Calculated properties

Formula; Space group; Functional; Remark; Average electron effective mass [m_e]
Al₂BiSbO₈; Cmmm; r²SCAN; -; 0.25
KLaSn2O6; C2/m; HSE; -; 0.46
scandium indium yttrium nitride Sc₂In₂YN₅; R3m; TASK; -; 0.60
Al₆As₅Sb; C222; r²SCAN; doubtful; 0.25
calcium magnesium tin oxide CaMgSn₂O₆; Imm2; GGA-PBEsol; -; 0.31
CaBiAsO₆; P312; DFT-LDA; -; 0.42
Cd₂Zn₂Se₃Te; Cm; GGA-PBEsol; -; 0.07
SnZrI₄Cl₂; P-1; DFT-LDA; -; 0.32